Calculated properties

all-amorphous Al$_{2}$O$_{3}$-on-InGaZnO$_{4}$ stack, O atom (bonded to 1 H at 0.98 Å and 2 In at 2.11 to 2.20 Å; bonded to the added H; 4.1 Å into the amorphous InGaZnO4 from the interface) at C on O's site with added H (charge +7; 2.8 Å into the amorphous InGaZnO4 from the interface) in a stack; HSE06 ΔSCF (remark: atoms' shifts narrowly missed their lab check; one small model of the interface; includes a wider rearrangement of the stack; an unsure alignment; atoms move off their sites); oxygen 1s binding energy minus its average over the interior of the amorphous InGaZnO$_{4}$ lacking the defect: 2.15 eV
W2C (P-31m), F migration by the interstitial mechanism, in the fastest direction, within the (001) plane; r2SCAN + harmonic transition-state theory (remark: not checked against measurements; most of the impurity would be trapped at vacancies, so a measured diffusivity would be lower; reaching this path from the most stable site may cost more); log10 of the diffusion coefficient in m²/s at 100 °C: -24.6; log10 of the diffusion coefficient in m²/s at 400 °C: -16.6; log10 of the diffusion coefficient in m²/s at 800 °C: -12.9; apparent activation energy of the diffusion coefficient at 400 °C: 1.33 eV; base-10 logarithm of the Arrhenius prefactor for diffusion in m²/s at 400 °C: -6.6
GaN, ($\mathrm{B_{Ga}}$–$\mathrm{N_{i}}$) defect complex, charge +3, Cs symmetry, local vibrational mode: the 8th highest of 13, mostly of atoms other than the defect's N and B, in a phonon gap; r²SCAN (remark: its lab check passed, but had no case like this); vibrational frequency in the harmonic approximation: 512 cm-1; mode wavenumber in the harmonic approximation (defect B as B-10 rather than B-11): 514 cm-1; harmonic wavenumber after ¹⁴N → ¹⁵N isotope substitution at an N site 1.46 Å from the defect B atom: 503 cm-1
the reaction CoCl2* + H* → CoCl* + HCl* on Co/Si-terminated CoSi(100) precovered with 15.4 H per nm², 1.17 nm² cell; harmonic transition-state theory on rev-vdW-DF2 (remark: this method missed its lab check on clean surfaces' barriers; no saddle, and the path may rise further); log10 of the forward rate constant in s⁻¹ at 200 °C, per site at unit coverages: -1.7; log10 of the forward rate constant in s⁻¹ at 300 °C, per site at unit coverages: 1.1; log10 of the forward rate constant in s⁻¹ at 400 °C, per site at unit coverages: 3.0
reaction Rh(MeCp)(chd)* + H* → Rh(chd)* + MeCpH* on Rh(111) precovered with 10.2 H per nm², 1.57 nm² cell, MeCpH: 1-methylcyclopentadiene, chd: 1,3-cyclohexadiene; harmonic transition-state theory on r2SCAN+rVV10//rev-vdW-DF2 (remark: the same calculation in rev-vdW-DF2 missed its lab check on clean surfaces' barriers; the path may rise further; the barrier may be too low, as DFT didn't follow the whole path; only an estimate, as no saddle converged; the slab's lower magnetic state isn't used; may be too fast, as any rise to the separated fragments isn't counted); log10 of the forward rate constant in s⁻¹ at 200 °C, per site at unit coverages: 5.8; log10 of the forward rate constant in s⁻¹ at 300 °C, per site at unit coverages: 7.0; log10 of the forward rate constant in s⁻¹ at 400 °C, per site at unit coverages: 7.8
interstitial H near the interface of nitrided SiO2 on Si(110), 9.4 Å into the Si from interface 1, bonded to 2 Si at charge +1, bonded to 1 Si at charge -1; HSE06 (remark: one site in one model; its depth differs with its charge; this method missed its lab check); +1/-1 trap level above the silicon valence band edge: 0.80 eV; E$_{C}$ − E$_{t}$ (+1/-1, Si): 0.32 eV; (+1/-1) charge transition level above the VBM of amorphous SiO$_{2}$: 4.27 eV; separation between the amorphous SiO$_{2}$ conduction-band edge and the +1/-1 trap level, E$_{C}$ − E$_{t}$: 3.20 eV
ordered ZnSe$_{0.25}$S$_{0.75}$ (P-43m, No. 215), $\mathrm{P_{Se}}$, ordered phase of the alloy; r2SCAN with HSE06 band edges (remark: this method missed its lab check); highest stable defect charge state: 1 e; q$_{min}$ (lowest stable charge state): -1 e
O$_{3}$ on Ge(111) whose top Ge atoms each carry one H, coverage 0.80 per nm², reacted: split into O (on Ge) and O2 (on Ge), 1 O-O bond opened; r2SCAN+rVV10 (remark: not checked against measurements; other products may be lower); reactive adsorption energy from the gas (negative if exothermic): -4.70 eV